| Crystal | System | Functional | Interatomic distance between the newly bonded Ge and O atoms in the product [Å] |
|---|---|---|---|
| Ge(100)(2×1) with two Br atoms per dimer (one on each Ge) | etch step (*Ge)2(*GeBr)GeBr + H2O(g) + H2O(g) → (*Ge)2(*GeBr)Ge(OH) + HBr(g) + H2O(g) (H2O replacing Br, with a second H2O as the proton's relay), periodic slab with a lateral area of 1.28 nm² | r2SCAN+rVV10 | 1.78 |